Formula; Symmetry; System; Functional; Remark; Ideal shear strength (estimated at r2SCAN's peak strain) [GPa]
Si; #227; ordered alloy with As substituting for 1 of 16 Si atoms, charge-neutral Si15As cell with F-43m symmetry, sheared on the (111) plane in the [11-2] direction, remaining stresses relaxed to zero; HSE06 on r²SCAN geometries; "not checked against measurements; a rough estimate, from a coarse k-mesh; earlier instabilities weren't tested"; 9.99